{"formula": "Ra3LaC2N4F5", "sg": "Cm, no. 8", "xc": "HSE06 hybrid DFT", "calculated least direct gap [eV]": 5.27, "density [g/cm³]": 6.21, "energy above competing phases [meV/atom]": 7}